DFT results

Compound; Symmetry; Case; Functional; Cell volume per atom [Å3/atom]
Co₃AgRu₃; No. 107; -; PET-OMat-S (machine-learned potential); 13
WTi2IrO8; Cmm2; at 20 GPa; PET-OMat-S (machine-learned potential); 10
Sn2PtS6; P-3m1; -; r2SCAN+D3(BJ); 21
Ti₃Ru₅Al₄; No. 25; -; MACE-MPA-0 (machine-learned potential); 14